Calculated properties

[vdW-DF-C09] Y2Sc3InN6 in C2/m: calculated energy band gap = 0.53 eV